Calculated properties

rev-vdW-DF2//PBE0-D3(BJ) run on the gas-phase reaction Pt(CH3)2(CO)2 → Pt(CH3)2(CO) + CO (remark: not checked against measurements) finished: ΔH_rxn at 298 K = 143.8 kJ/mol
r2SCAN-D4//PBE0-D3(BJ) run on the gas-phase reaction CH3CH(CH3)NC(CH3)NC(CH3)CH3 → CH3C(CH3)NC(CH3)N + CH3CHCH3 (remark: not checked against measurements) finished: ΔH_rxn at 298 K = 283.6 kJ/mol
optB88-vdW//PBE0-D3(BJ) run on gas-phase reaction Ir(Me-amd)(CO)2 → Ir(Me-amd)(CO) + CO, Me-amd: N,N'-dimethylacetamidinate (remark: not checked against measurements) finished: ΔH_rxn at 298 K = 280.8 kJ/mol
PBE0-D3(BJ) run on the gas-phase reaction RuHF4 → RuF3 + HF (remark: not checked against measurements) finished: heat of reaction at 298 K (ΔH, negative if exothermic) = -4.5 kJ/mol, entropy of reaction, ΔS_rxn (T = 298 K, P = 1 bar) = 157 J/(mol K)
CCSD(T)//PBE0-D3(BJ) run on the gas-phase reaction PH2(tBu) + HF → PH(tBu)F + H2 finished: heat of reaction at 298 K (ΔH, negative if exothermic) = -8.8 kJ/mol
PW6B95-D3(BJ)//ωB97X-D3(BJ) run on the gas-phase addition WOCl4 + H2 → WH(OH)Cl4 (remark: not checked against measurements) finished: heat of reaction ΔH at 298 K = 82.5 kJ/mol
ωB97M(2)//PBE0-D3(BJ) run on gas-phase reaction BMe2(StBu) → BMe2(SH) + Me2C=CH2 (remark: not checked against measurements) finished: heat of reaction at 298 K (ΔH, negative if exothermic) = 71.7 kJ/mol
ωB97M-V//PBE0-D3(BJ) run on gas-phase reaction AlH2F → AlF + H2 (remark: not checked against measurements) finished: ΔH_rxn at 298 K = 51.3 kJ/mol